DFT results

Compound, Symmetry, System, Theory, Remark, Resistivity of a 5 nm wide square wire at 295 K [μΩ·cm], Resistivity of a 10 nm wide square wire at 295 K [μΩ·cm], Resistivity of a 20 nm wide square wire at 295 K [μΩ·cm]
Ni3Sn4, #12, "monocrystalline with (010) top facet, current flow in the plane of that facet and normal to [001], zero surface specularity", r²SCAN + a Boltzmann size-effect model, not checked against measurements; its bulk resistivity comes from a calculation that missed its lab check, 84.1, 53.4, 37.7